DFT results

crystal, symmetry, method, average distance between Na and its 6 nearest neighbours [Å], average distance between Li and its 6 nearest neighbours [Å]
ordered Na₀.₅Li₀.₅HgI₃, Cm, r²SCAN, 3.180, 3.058